{"formula": "amorphous SiO2 with 4.1 OH/nm²", "case": "reaction O-H* + Hf(OiPr)4 → O-Hf(OiPr)3* + iPrOH (Hf(OiPr)4 = tetraisopropoxohafnium) at a full inhibitor layer of bis(dimethylamino)dimethylsilane (bound by SiMe2(NMe2)2 + H* → SiC4H12N* + C2H7N; 2.1 per nm²), 1.45 nm² cell", "xc": "optB88-vdW//r2SCAN+rVV10", "remark": "not checked against measurements; one patch of a glass that a learned potential made; the separated products may be too high; the slab has a lower form", "reaction energy (from the separated reactants to the separated products) [eV]": -0.56}
{"formula": "ZnGaInO4", "sg": "P2/m", "case": "substitutional W impurity at the In site adjacent to a vacant In site (WIn–VIn), Ga and Zn ordered in rows, charge +1, spin 1/2, on the In site with 6 O at a mean 2.19 Å and the In site with 6 O at a mean 2.19 Å, about C1 symmetry, nucleus: O with 1 Zn at 2.02 Å and 2 In at 2.22 to 2.23 Å, with the most spin", "xc": "HSE06", "principal ¹⁷O hyperfine value (smallest in size) [MHz]": 82.3, "principal ¹⁷O hyperfine value (middle in size) [MHz]": 83.3, "principal ¹⁷O hyperfine value (largest in size) [MHz]": -317, "core-polarization part of the isotropic ¹⁷O hyperfine coupling [MHz]": 115}
{"formula": "amorphous HfO2 with 6.7 OH per nm²", "case": "reaction O-H* + HfCp(NMe2)3 → O-Hf(C5H5)(NMe2)2* + HNMe2 (HfCp(NMe2)3 = (cyclopentadienyl)tris(dimethylamido)hafnium) at a full inhibitor layer of butylamine (bound by BuNH2 + OH* → C4H10N* + H2O; 4.2 per nm²), 1.19 nm² cell", "xc": "rev-vdW-DF2//r2SCAN+rVV10", "remark": "not checked against measurements; a surface atom is drawn up, over an unknown barrier; one patch of a glass that a learned potential made; the separated products may be too high", "reaction energy (from the separated reactants to the separated products) [eV]": 1.81}
{"formula": "bare Mo(110) slab", "case": "MoO2Cl2 adsorbed on a full inhibitor layer of 1,3-dimethylimidazol-2-ylidene (bound by IMe → C5H7N2* + ½ H2; 2.6 per nm²), 1.54 nm² cell", "xc": "transition-state theory on optB88-vdW//r2SCAN+rVV10", "remark": "not checked against measurements; the inhibitors move aside, over an unknown barrier; with estimated vibrations", "Arrhenius activation energy of molecular desorption (400 °C) [eV]": 1.42, "log10 of the rate constant of molecular desorption in s⁻¹ (250 °C)": 4.4, "log10 of the rate constant of molecular desorption in s⁻¹ (400 °C)": 7.5, "log10 of the rate constant of molecular desorption in s⁻¹ (550 °C)": 9.5}